First-principles data

Q: What does r2SCAN meta-GGA give for interstitial F at the (114)[1-10] symmetric tilt grain boundary in C11b WSi2 (one solute atom per 0.82 nm²) (remark: not checked against measurements; on the faces it's nearly two separate defects)?
A: The solute-induced change in the work of separation per solute atom in the Rice-Wang model, solute staying where cleavage leaves it (negative = embrittling) is -3.41 eV, the change in work of separation per area, solute retained at the site exposed by cleavage is -0.67 J/m² and the free-surface segregation energy from an interstitial site in bulk WSi2 (negative if bound), solute left where the cleavage finds it is -6.89 eV.